First-principles data

OH-terminated disordered RuO2 layer on Ru(0001) at 3.8 OH/nm², modelling native ruthenium oxide, reaction SiMe3(NMe2) → SiC5H15N(H)* (in which the surface's O-H bond parts, with what it took from the surface in brackets; SiMe3(NMe2) = (dimethylamino)trimethylsilane), 1.57 nm² supercell, gas pressure 10 Pa
functional: transition-state theory on r2SCAN+rVV10
remark: this method missed its lab check on sticking probabilities; includes a change of the surface's moments; includes a rearrangement of the surface; no saddle was found; one patch of a glass that a learned potential made; the product can fall back, so it assumes a further step that takes 1 s
log10 of the net rate per site in s⁻¹, ignoring competing reactions (150 °C): 0.5
log10 of the net rate per site in s⁻¹, ignoring competing reactions (250 °C): -0.7
log10 of the net rate per site in s⁻¹, ignoring competing reactions (350 °C): -2.8
log10 of the net rate per site in s⁻¹, ignoring competing reactions (450 °C): -4.3

bare Cu(111), reaction MoO2Cl2 → MoO2Cl* + Cl* at a full inhibitor layer of 3-hexyne (bound by hexyne → C6H9* + ½ H2; 2.7 per nm²), 1.48 nm² cell, gas at 10 Pa
functional: transition-state theory on rev-vdW-DF2//r2SCAN+rVV10
remark: not checked against measurements; the product can fall back, so it assumes a further step that takes 1 s; with estimated vibrations
log10 of the net rate per site in s⁻¹, ignoring competing reactions (250 °C): -6.1
log10 of the net rate per site in s⁻¹, ignoring competing reactions (400 °C): -7.6
log10 of the net rate per site in s⁻¹, ignoring competing reactions (550 °C): -8.5

clean TiN(100), reaction MoOCl4 → MoOCl3* + Cl* at a full inhibitor layer of butylphosphonic acid (bound by BuPO3H2 → PC4H10O3* + ½ H2; 5.6 per nm²), 1.78 nm² supercell, gas pressure 10 Pa
functional: transition-state theory on rev-vdW-DF2//r2SCAN+rVV10
remark: not checked against measurements; a surface atom is drawn up, over an unknown barrier; each molecule is taken to wait as the bound ion; from a constrained structure, not a true saddle; its electronic state is in doubt; the adsorbed precursor is ionized, so this holds only at about one per cell; the final products' energy is unknown; with estimated vibrations
log10 of the net rate per site in s⁻¹, ignoring competing reactions (250 °C): -52.6
log10 of the net rate per site in s⁻¹, ignoring competing reactions (400 °C): -41.3
log10 of the net rate per site in s⁻¹, ignoring competing reactions (550 °C): -34.1

tungsten (110) surface with an ordered (2×1) oxygen adlayer in three-fold hollows at half-monolayer coverage, reaction aniline → C6H6N* + H* (by C-H scission, with the H going to the surface's O), 1.13 nm² supercell, gas pressure 10 Pa
functional: transition-state theory on r2SCAN+rVV10
remark: this method missed its lab check on sticking probabilities; the product can fall back, so it assumes a further step that takes 1 s; with estimated vibrations
log10 of the net rate per site in s⁻¹, ignoring competing reactions (150 °C): -11.3
log10 of the net rate per site in s⁻¹, ignoring competing reactions (250 °C): -11.1
log10 of the net rate per site in s⁻¹, ignoring competing reactions (350 °C): -11.6
log10 of the net rate per site in s⁻¹, ignoring competing reactions (450 °C): -12.0

amorphous SiO2 film surface with an areal OH density of 4.1/nm², reaction O-H* + Hf(OtBu)4 → O-Hf(OtBu)3* + tBuOH (Hf(OtBu)4 = tetrakis(tert-butoxo)hafnium) at a full inhibitor layer of acetic acid (bound by AcOH + OH* → C2H3O2* + H2O; 3.4 per nm²), 1.45 nm² supercell, gas pressure 10 Pa
functional: transition-state theory on ωB97M-V//r2SCAN+rVV10
remark: not checked against measurements; an unconfirmed saddle; one patch of a glass that a learned potential made; the separated products may be too high; the slab has a lower form; with estimated vibrations
log10 of the net rate per site in s⁻¹, ignoring competing reactions (150 °C): 1.4
log10 of the net rate per site in s⁻¹, ignoring competing reactions (250 °C): 0.0
log10 of the net rate per site in s⁻¹, ignoring competing reactions (350 °C): -1.0

amorphous Al2O3 film surface with an areal OH density of 7.2/nm², reaction O-[C3H9Si]* + Ru(EtCp)2 → O-Ru(EtCp)* + [C3H9Si]EtCp (Ru(EtCp)2 = bis(ethylcyclopentadienyl)ruthenium) at a full inhibitor layer of (dimethylamino)trimethylsilane (bound by SiMe3(NMe2) + H* → SiC3H9* + C2H7N; 2.7 per nm²), 1.11 nm² supercell, gas pressure 10 Pa
functional: transition-state theory on optB88-vdW//r2SCAN+rVV10
remark: not checked against measurements; a higher saddle may lie on the way; from a constrained structure, not a true saddle; one patch of a glass that a learned potential made; the slab has a lower form; with estimated vibrations
log10 of the net rate per site in s⁻¹, ignoring competing reactions (150 °C): -40.5
log10 of the net rate per site in s⁻¹, ignoring competing reactions (250 °C): -33.2
log10 of the net rate per site in s⁻¹, ignoring competing reactions (350 °C): -28.3

bare Ru(0001) slab, reaction Hf(NMe2)4 → Hf(NMe2)3* + NMe2* (Hf(NMe2)4 = tetrakis(dimethylamido)hafnium) at a full inhibitor layer of N,N-dimethylaniline (bound by PhNMe2 → C8H10N* + ½ H2; 1.9 per nm²), 1.57 nm² supercell, gas pressure 10 Pa
functional: transition-state theory on optB88-vdW//r2SCAN+rVV10
remark: not checked against measurements; from a constrained structure, not a true saddle; the inhibitors move aside, over an unknown barrier; the product can fall back, so it assumes a further step that takes 1 s; with estimated vibrations
log10 of the net rate per site in s⁻¹, ignoring competing reactions (150 °C): -23.0
log10 of the net rate per site in s⁻¹, ignoring competing reactions (250 °C): -22.3
log10 of the net rate per site in s⁻¹, ignoring competing reactions (350 °C): -21.9

clean, unfunctionalized surface of amorphous HfO2, reaction aniline → NHPh* + H* (by N-H scission), 1.19 nm² supercell, gas pressure 10 Pa
functional: transition-state theory on HSE06-D3(BJ)//r2SCAN+rVV10
remark: r2SCAN+rVV10 missed its lab check on sticking probabilities; one patch of a glass that a learned potential made; the product can fall back, so it assumes a further step that takes 1 s
log10 of the net rate per site in s⁻¹, ignoring competing reactions (150 °C): -0.4
log10 of the net rate per site in s⁻¹, ignoring competing reactions (250 °C): -0.3
log10 of the net rate per site in s⁻¹, ignoring competing reactions (350 °C): -0.1
log10 of the net rate per site in s⁻¹, ignoring competing reactions (450 °C): 0.0

amorphous Si3N4 with F and NH surface densities of 4.3 and 4.3 nm⁻², respectively, reaction Mo(CO)6 → Mo(CO)5* + CO, 1.16 nm² supercell, gas pressure 10 Pa
functional: transition-state theory on ωB97M-V//r2SCAN+rVV10
remark: r2SCAN+rVV10 missed its lab check on sticking probabilities; its edge-sharing tetrahedra may be unusually reactive; one patch of a glass that a learned potential made; the slab has a lower form
log10 of the net rate per site in s⁻¹, ignoring competing reactions (150 °C): -8.1
log10 of the net rate per site in s⁻¹, ignoring competing reactions (250 °C): -6.5
log10 of the net rate per site in s⁻¹, ignoring competing reactions (350 °C): -5.4
log10 of the net rate per site in s⁻¹, ignoring competing reactions (450 °C): -4.6

bare Mo(110) slab, reaction Mo(cht)(CO)3 → Mo(cht)(CO)2* + CO* (Mo(cht)(CO)3 = tricarbonyl(cycloheptatriene)molybdenum) at a full inhibitor layer of aniline (bound by aniline → C6H6N* + ½ H2; 2.6 per nm²), less one molecule per cell,, 1.54 nm² supercell, gas pressure 10 Pa
functional: transition-state theory on optB88-vdW//r2SCAN+rVV10
remark: not checked against measurements; a spectator ligand has slipped on or left its metal; an unconfirmed saddle; the product can fall back, so it assumes a further step that takes 1 s; with estimated vibrations
log10 of the net rate per site in s⁻¹, ignoring competing reactions (150 °C): -13.6
log10 of the net rate per site in s⁻¹, ignoring competing reactions (250 °C): -10.9
log10 of the net rate per site in s⁻¹, ignoring competing reactions (350 °C): -9.1

amorphous TiO2 film surface with an areal OH density of 4.1/nm², reaction O-H* + MoCp2H2 → O-MoH2(C5H5)* + CpH (MoCp2H2 = bis(cyclopentadienyl)dihydridomolybdenum), 1.46 nm² supercell, gas pressure 10 Pa
functional: transition-state theory on r2SCAN+rVV10
remark: this method missed its lab check on sticking probabilities; a lower path may exist; one patch of a glass that a learned potential made; with estimated vibrations
log10 of the net rate per site in s⁻¹, ignoring competing reactions (150 °C): -5.7
log10 of the net rate per site in s⁻¹, ignoring competing reactions (250 °C): -3.7
log10 of the net rate per site in s⁻¹, ignoring competing reactions (350 °C): -3.4
log10 of the net rate per site in s⁻¹, ignoring competing reactions (450 °C): -3.1

wurtzite CoO(0001) with 5.7 bridging OH per nm² (a model of cobalt's native oxide), reaction aniline → NHPh* + H* (by N-H scission), 1.40 nm² cell, gas at 10 Pa
functional: transition-state theory on HSE06-D3(BJ)//r2SCAN+rVV10
remark: r2SCAN+rVV10 missed its lab check on sticking probabilities; a lower path may exist; includes a rearrangement of the surface; the product can fall back, so it assumes a further step that takes 1 s; with estimated vibrations
log10 of the net rate per site in s⁻¹, ignoring competing reactions (150 °C): -6.2
log10 of the net rate per site in s⁻¹, ignoring competing reactions (250 °C): -5.5
log10 of the net rate per site in s⁻¹, ignoring competing reactions (350 °C): -6.7
log10 of the net rate per site in s⁻¹, ignoring competing reactions (450 °C): -7.7

hydroxylated monoclinic ZrO2(-111) with 4.5 bridging OH nm⁻², reaction OH* + BuSH → SBu* + H2O (BuSH = butanethiol), 1.33 nm² supercell, gas pressure 10 Pa
functional: transition-state theory on rev-vdW-DF2//r2SCAN+rVV10
remark: this method missed its lab check on sticking probabilities; includes a rearrangement of the surface; no saddle was found
log10 of the net rate per site in s⁻¹, ignoring competing reactions (150 °C): 3.3
log10 of the net rate per site in s⁻¹, ignoring competing reactions (250 °C): 3.1
log10 of the net rate per site in s⁻¹, ignoring competing reactions (350 °C): 3.1
log10 of the net rate per site in s⁻¹, ignoring competing reactions (450 °C): 3.0

amorphous Ta2O5 film surface with an areal OH density of 4.7/nm², reaction Ru(chd)(CO)3 → Ru(chd)(CO)2* + CO (Ru(chd)(CO)3 = tricarbonyl(1,3-cyclohexadiene)ruthenium), 1.27 nm² supercell, gas pressure 10 Pa
functional: transition-state theory on rev-vdW-DF2//r2SCAN+rVV10
remark: this method missed its lab check on sticking probabilities; a lower path may exist; one patch of a glass that a learned potential made; the slab has a lower form
log10 of the net rate per site in s⁻¹, ignoring competing reactions (150 °C): -10.0
log10 of the net rate per site in s⁻¹, ignoring competing reactions (250 °C): -8.4
log10 of the net rate per site in s⁻¹, ignoring competing reactions (350 °C): -7.2
log10 of the net rate per site in s⁻¹, ignoring competing reactions (450 °C): -6.4